Calculated properties

HSE06 hybrid DFT run on monoclinic ZnN4H8Cl2 [C2/m, #12], Se dopant on a Cl site, 1 of 6 replaced finished: substitutional energy = 2.95 eV
r2SCAN meta-GGA run on tetragonal NiHfP2 [P4/nmm, #129], Au dopant on a Ni site, 1 of 8 replaced finished: substitutional energy = 2.46 eV
r2SCAN+SOC run on tetragonal HfNi2B2 [I4/mmm, #139], Ti dopant on a Hf site, 1 of 5 replaced finished: substitutional energy = 0.38 eV
GGA-PBEsol run on CrB-type NiB, O dopant on a B site, 1 of 12 replaced finished: substitutional energy = 0.94 eV
r2SCAN meta-GGA run on D024 TiPd3 [P6_3/mmc, #194], vanadium dopant on a Ti site (site 2 of 2), 1 of 12 replaced (remark: doubtful: the run may have ended in a false, metastable or unconverged electronic or spin state) finished: substitutional energy = 1.48 eV
HSE06 hybrid DFT run on rhombohedral BaIrNiZn [R3m, #160], Au dopant on a Zn site, 1 of 8 replaced finished: substitutional energy = 0.28 eV
GGA-PBEsol run on Zn3N2 [Ia-3], Cd substituting for Zn, 1 in 24 finished: substitutional energy = 1.06 eV
PET-OMat-S (machine-learned potential) run on TiPdSi [Pnma], Mg substituting for Ti, 1 in 8 finished: substitutional energy = 1.06 eV
r2SCAN meta-GGA run on tetragonal Ba2GaNbO6 [P4/mmm, #123], F dopant on an O site (next to 1 Ga and 1 Nb), 1 of 24 replaced finished: substitutional energy = -0.92 eV
PET-OMat-S (machine-learned potential) run on WAs2 [C2/m], Re substituting for W, 1 in 12 finished: substitutional energy = 0.43 eV
HSE06 hybrid DFT run on ferroelectric LiNbO3 [R3c], Sn substituting for Li, 1 in 8 (remark: doubtful: it includes the strain energy of another functional's geometry) finished: substitutional energy = 5.44 eV
SOGGA11 run on orthorhombic Mg5YPt [Cmcm, #63], Cu dopant on a Pt site, 1 of 6 replaced (remark: doubtful: it includes the strain energy of another functional's geometry) finished: substitutional energy = 2.28 eV